Task: estimate the HSE06 result for a Ni_Hf center in zircon-type HfSiO4 (charge -1, spin 3/2, about Cs symmetry, nucleus: Ni with 6 O at 1.99 to 2.13 Å, part of the defect and with the most spin) (remark: transition-metal guests' couplings missed their lab check; much of the isotropic part may be the PAW potential's error; the orbital term is left out, and may be large).
Answer: ⁶¹Ni principal hyperfine coupling constant of smallest magnitude 56.9 MHz, principal component of A(⁶¹Ni) with the second-largest absolute value 59.5 MHz, ⁶¹Ni A-tensor principal value of greatest magnitude 103 MHz and ⁶¹Ni core-polarisation contact hyperfine term 73.4 MHz